Computed values

Compound	Symmetry	Method	Result
pyrite-type RhTe2	-	DFT-PBE	density of states within about 0.4 eV of the Fermi level 0.642 states/eV per atom
PbGe9	Imm2, orthorhombic	DFT-r2SCAN	density of states within about 0.2 eV of the Fermi level 0.050 states/eV per atom
TaNbHfN3	Amm2, orthorhombic	DFT-PBEsol	energy of formation -1.43 eV per atom
Hg6SeTe5	Cm, monoclinic	PET-MAD-S 1.6 (machine-learned potential)	energy of formation -0.22 eV per atom